Calculated properties

PBEsol predicts that HfZrSi2As2 (P4mm) (on the lattice of HfZrGe2As2) has a density of states within about 0.2 eV of the Fermi level of 0.363 states/eV per atom.
WC gives Ba₂PtNiSe₆ (Fm-3m) a density of states within about 0.2 eV of the Fermi level of 0.942 states/eV per atom.
HSEsol predicts that Bi-IV (Cmce) has a density of states within about 0.2 eV of the Fermi level of 0.454 states/eV per atom.
BLYP predicts that AlB₂N₂As (P3m1) has a density of states within about 0.2 eV of the Fermi level of 0.019 states/eV per atom.
PBEsol predicts that Fe₃In (P6₃/mmc) (uud state) has a density of states within about 0.2 eV of the Fermi level of 1.466 states/eV per atom, a spin polarisation near the Fermi level of 14.25 %, a largest spin moment on one atom of 2.299 μB and an energy relative to the parallel start of 260.0 meV per Fe atom.
r2SCAN predicts that RuCoNiCu2Al5 (Amm2) (-3.6% uniaxial strain along [001]) has a density of states within about 0.2 eV of the Fermi level of 0.236 states/eV per atom, a spin polarisation near the Fermi level of 10.61 % and a largest spin moment on one atom of 0.698 μB.
HSE06 predicts that YCuAl4Ge2 (R-3m) has a density of states within about 0.2 eV of the Fermi level of 0.141 states/eV per atom.
r2SCAN gives TiP-type HfAs ((0001) in-plane biaxial strain of +1%) a density of states within about 0.2 eV of the Fermi level of 0.297 states/eV per atom, an energy relative to the unstrained cell of 2.317 meV/atom and a mean in-plane stress, positive in tension of 1.857 GPa.